{"formula": "loss of one H atom from adsorbed CH₃OH to the Rh(111) surface, leaving CH₃O* and H*, at a CO precoverage of 9.9 per nm²", "case": "1.01 nm² cell", "xc": "optB88-vdW//rev-vdW-DF2", "remark": "not checked against measurements", "reaction energy relative to isolated adsorbed species, without coadsorbate interactions [eV]": 0.42}
{"formula": "transfer of PF from adsorbed Mo(PF) to the Mo(110) surface, leaving a Mo adatom", "xc": "optB88-vdW//rev-vdW-DF2", "remark": "this method puts whole depositions too far uphill", "reaction energy relative to isolated adsorbed species, without coadsorbate interactions [eV]": -0.04}
{"formula": "CO₂* dissociation to CO* + O* at the (10-15) surface of ruthenium", "xc": "r2SCAN+rVV10//rev-vdW-DF2", "remark": "not checked against measurements", "reaction energy relative to isolated adsorbed species, without coadsorbate interactions [eV]": -1.00}
{"formula": "surface reaction SiF₂CH₃_ads → CH₃_ads + SiF₂_ads over Ir(111)", "xc": "rev-vdW-DF2", "remark": "not checked against measurements", "reaction energy relative to isolated adsorbed species, without coadsorbate interactions [eV]": -0.30}
{"formula": "elementary step AlH₃* + RhCl₃* → AlH₃Cl* + RhCl₂* on Al/Rh-terminated RhAl(110)", "xc": "RPBE//rev-vdW-DF2", "remark": "this method puts whole depositions too far uphill", "reaction energy relative to isolated adsorbed species, without coadsorbate interactions [eV]": -1.31}
{"formula": "the reaction cyclo[CH2CH2CH2CH2CH2CH]* → cyclo[CH2CH2CH2CH2CHCH]* + H* on Si-terminated Mo3Si(110)", "xc": "RPBE//rev-vdW-DF2", "remark": "not checked against measurements", "reaction energy relative to isolated adsorbed species, without coadsorbate interactions [eV]": 0.83}
{"formula": "bare rutile TiO2(110)", "case": "etch step *OH + *OH → *O + H2O(g) (H2O forming from OH and a neighbouring OH; once the site has reacted with 2 HBr), 1.15 nm² cell", "xc": "RPBE//r2SCAN+rVV10", "remark": "not checked against measurements; other bonds change too; sensitive to the slab's thickness; the initial surface may have a lower form", "energy change of the step to separated products, at the best site found [eV]": 0.81}
{"formula": "amorphous silicon oxycarbide with 9% C and no H (modelled as Si42C10O64)", "case": "reaction Si-O + HCl → Si-Cl + H-O of one molecule with one Si-O bond, mean over 3 typical bonds", "xc": "rev-vdW-DF2 on r2SCAN+rVV10 geometries", "remark": "the same calculation in r2SCAN+rVV10 missed its lab check on reaction energies; the glass is a bond-switching model; at some sites the attacked bond doesn't fully break", "ΔrE relative to the infinitely separated molecule and glass, negative if exoergic [eV]": 1.08}
{"formula": "dissociation step CH₃NH(ad) → CH₃(ad) + NH(ad) on β-Mo₂N(001) with mixed Mo/N termination", "xc": "RPBE//rev-vdW-DF2", "remark": "not checked against measurements", "reaction energy relative to isolated adsorbed species, without coadsorbate interactions [eV]": -0.30}
{"formula": "elementary step RuCl₂(CO)₃* + AlH₂* → RuCl(CO)₃* + AlH₂Cl* on Al-terminated RuAl(100)", "xc": "r2SCAN+rVV10//rev-vdW-DF2", "remark": "this method puts whole depositions too far uphill", "reaction energy relative to isolated adsorbed species, without coadsorbate interactions [eV]": -1.20}
{"formula": "amorphous Si₃N₄ with 4.3 NH₂ and 4.3 NH per 100 Å² of surface", "case": "reaction N-H* + HfCp(OMe)3 → N-Hf(OMe)3* + CpH (HfCp(OMe)3 = (cyclopentadienyl)trimethoxohafnium), 1.16 nm² cell", "xc": "rev-vdW-DF2//r2SCAN+rVV10", "remark": "not checked against measurements; its edge-sharing tetrahedra may be unusually reactive; one patch of a glass that a learned potential made; the slab has a lower form", "ΔE, separated reactants → adsorbed products [eV]": -0.89, "reaction energy from the separated reactants to the separated products [eV]": -0.32, "E_des of the gaseous product [eV]": 0.58}
{"formula": "bond scission step c-[CH(SiH₂)CHCHCHCH]* → c-[CH(SiH)CHCHCHCH]* + H* on the Sc/Si termination of ScSi(010) (lattice constants c < a < b)", "xc": "RPBE//rev-vdW-DF2", "remark": "not checked against measurements; the program warned about an electronic state", "reaction energy relative to isolated adsorbed species, without coadsorbate interactions [eV]": 0.09}